Computed values

crystal & case & functional & remark & result \\
\hline
the reaction O2* → 2 O* on Ru(0001) precovered with 11.8 O per nm² & 1.02 nm² cell & harmonic transition-state theory on RPBE//rev-vdW-DF2 & any barrier to entering the layer is left out & log10 of the probability of reaction per impinging gas molecule at 300 °C, provided the layer does not block it -4.2 \\
reaction Al(acac)Cl2* → AlCl2* + acac* on Al-terminated θ-CuAl2(001) & acac: acetylacetonate & harmonic transition-state theory on rev-vdW-DF2 & this method missed its lab check on barriers; DFT didn't follow the whole path & log10 γ at 300 °C, γ = reaction probability per gas-surface collision 0.0 \\
the reaction SiI3N(C(CH3)(NCH3))(CH3)* → Me-amd* + SiI3* on Si-terminated MnP-type RhSi(011) (axes b < a < c) & Me-amd: N,N'-dimethylacetamidinate & harmonic transition-state theory on rev-vdW-DF2 & this method missed its lab check on barriers; only an estimate, as no saddle converged; a reactant or product has no intact minimum; further bonds break past the saddle & log10 γ at 300 °C, γ = reaction probability per gas-surface collision 0.0 \\
CH₃OH* → CH₂OH* + H* on Rh(111) already carrying 6.0 × 10¹⁴ Cl adatoms/cm² & surface cell area 1.01 nm² & harmonic transition-state theory on r2SCAN+rVV10//rev-vdW-DF2 & the same calculation in rev-vdW-DF2 missed its lab check on clean surfaces' barriers; any barrier to entering the layer is left out; the slab's lower magnetic state isn't used & log10 of the probability of reaction per impinging gas molecule at 300 °C, provided the layer does not block it -2.5 \\